Computed values

With PBE, we obtain for NaSbSTe (Pmm2) a mass per unit volume of 4.630 g/cm3, a ⟨d_NN⟩ of 2.822 Å, an a of 4.296 Å, a length of lattice vector b of 5.739 Å, a unit-cell parameter c of 13.29 Å and an average distance from the Sb site to its first coordination shell of 2.968 Å.
Calculations on buetschliite (CaK2C2O6) with PBEsol yield an electron effective mass m* of 0.92 m_e.
With SevenNet-0 (machine-learned potential), we obtain for delafossite CuYO2 (R-3m) a lowest zone-center optical phonon frequency (negative if imaginary) of 118.0 1/cm.
Calculations on TiGeSi (F222) (biaxial ε_∥ = +1%, (001) plane) with MACE-MPA-0 (machine-learned potential) yield a strain energy E_s of 2.622 meV per atom and a half-trace of the in-plane stress tensor (compression negative) of 2.735 GPa.